Simulation summary

ZrTiTe4 (C2/m), +2.4% uniaxial strain along [100] by HSE06+D3(BJ) => density of states within about 0.2 eV of the Fermi energy 0.223 states/eV per atom
ZrTiSe4 (P2/m), -1% uniaxial strain along [010] by r2SCAN+D3(BJ) => density of states within about 0.2 eV of the Fermi energy 0.093 states/eV per atom, elastic strain energy 0.868 meV atom⁻¹, uniaxial normal stress (compression negative) -1.119 GPa
Al3Ge2PdZr3 (P-62m) by PBEsol => density of states within about 0.2 eV of the Fermi energy 0.706 states/eV per atom, polycrystalline shear modulus in the Voigt-Reuss-Hill approximation 50.34 GPa, E_VRH 134.1 GPa, second-order elastic constant C11 171.7 GPa, second-order elastic constant C12 104.6 GPa, second-order elastic constant C13 112.1 GPa
Ag2Al2La (I4/mmm), pressure: 6 GPa by AM05 => density of states within about 0.2 eV of the Fermi energy 0.623 states/eV per atom
MoSe2 (Pnnm) by PBEsol => density of states within about 0.2 eV of the Fermi energy 0.351 states/eV per atom, Drude plasma energy ħω_p averaged over directions 2.544 eV, product of resistivity and electron mean free path, averaged over directions 32.61 10⁻¹⁶ Ω m²
Nb2Ti2GeSi (P4mm) by LDA => density of states within about 0.2 eV of the Fermi energy 0.625 states/eV per atom
Al2CaNiZn (I4mm), at the lattice parameters of SrNiZnAl2 by HISS => density of states within about 0.2 eV of the Fermi energy 0.428 states/eV per atom
HgSeSn (Cmme), pressure: 4.5 GPa by AM05 => density of states within about 0.2 eV of the Fermi energy 0.141 states/eV per atom